Computed values

Ba2TiSnS6 (Fm-3m, #225) was studied in MACE-MPA-0 (machine-learned potential) (remark: without LO-TO splitting), where its highest zone-center phonon frequency equals 388 cm⁻¹.

Within r²SCAN, TaNbCuAl3 (R3m, #160) (+2% uniaxial strain along [1-100], other dimensions held) (remark: without LO-TO splitting) is found to have a highest zone-center phonon frequency of 529 cm⁻¹.

Within r2SCAN+D3(BJ), Zr3SSe5 (P3m1, #156) (+1% biaxial strain in the (0001) plane) (remark: without LO-TO splitting) is found to have a highest zone-center phonon frequency of 308 cm⁻¹.

Within r²SCAN, CsWBr6 (R-3m) (remark: without LO-TO splitting) is found to have a highest zone-center phonon frequency of 231 cm⁻¹.

Within GGA-PBEsol, CsAuO (Cmcm, #63) (remark: without LO-TO splitting) is found to have a highest zone-center phonon frequency of 526 cm⁻¹.

Within GGA-PBEsol, WAlO4 (C2/m) (remark: without LO-TO splitting) is found to have a highest zone-center phonon frequency of 874 cm⁻¹.

NiAl (nickel monoaluminide) (P213, #198) was studied in r²SCAN (remark: without LO-TO splitting), where its highest zone-center phonon frequency equals 402 cm⁻¹.

Within GGA-PBEsol, Ag4Cd2InGa (Cmmm, #65) (remark: without LO-TO splitting) is found to have a highest zone-center phonon frequency of 164 cm⁻¹.

Within r2SCAN+D3(BJ)-ATM, Li2CdI4 (P-42m, #111) (+2.4% biaxial strain in the (001) plane) (remark: without LO-TO splitting) is found to have a highest zone-center phonon frequency of 308 cm⁻¹.

Be2ZnCdS4 (Pm) was studied in MACE-MPA-0 (machine-learned potential) (remark: without LO-TO splitting), where its highest zone-center phonon frequency equals 525 cm⁻¹.

Within SevenNet-l3i5 (machine-learned potential), Cs2NaZnF6 (Fm-3m, #225) (remark: without LO-TO splitting) is found to have a highest zone-center phonon frequency of 335 cm⁻¹.

Within GGA-PBEsol, Ca2Mg3Cu (R-3m) (remark: without LO-TO splitting) is found to have a highest zone-center phonon frequency of 308 cm⁻¹.

Within GGA-PBEsol, BaSiN2 (I-42d, #122) (+2.4% biaxial strain in the (110) plane, other dimensions held) (remark: without LO-TO splitting) is found to have a highest zone-center phonon frequency of 925 cm⁻¹.

BiAg2GaS4 (I-4, #82) was studied in HSE (remark: without LO-TO splitting), where its highest zone-center phonon frequency equals 334 cm⁻¹.

GeSb2S4 (R-3m) (-1% biaxial strain in the (0001) plane) was studied in rVV10 (remark: without LO-TO splitting), where its highest zone-center phonon frequency equals 278 cm⁻¹.

Within SOGGA11, TaTiNbAu (P4mm, #99) (remark: without LO-TO splitting) is found to have a highest zone-center phonon frequency of 243 cm⁻¹.